H-occupied O vacancy in amorphous Sn-Zn oxide with Sn:Zn = 2:1 / HISS (remark: a learned potential made the glass; not checked against measurements) / standard deviation of the per-H reaction energy for H uptake by the vacancy from H2 gas across sites, charge state 0 when empty, +1 when filled, EF at the conduction band minimum: 0.60 eV / standard deviation of the per-H reaction energy for H uptake by the vacancy from H2 gas across sites, charge state +2 when empty, +1 when filled, EF at the conduction band minimum: 0.60 eV